[optB88-vdW//rev-vdW-DF2] CH3C* on Co/Si-terminated CoSi2(110), lateral cell area: 1.21 nm² (remark: not checked against measurements; the surface itself rearranges; lies above a mixture of thinner and denser layers in rev-vdW-DF2): adlayer formation energy per adsorbate at 9.1/nm², with gaseous CH4 and H2 as reference states = 2.09 eV